DFT results

## N on O's site in a stack of amorphous HfO2 between TiN(001) electrodes, 8.6 Å from the electrode's outer plane at interface 1, in the amorphous HfO2, at a site bonded to 3 Hf, 8.6×10¹³ per cm²
LAK results
remark: one site in one model; not checked against measurements
E_f(E_F,electrode) relative to molecular N₂ and molecular O₂: 3.09 eV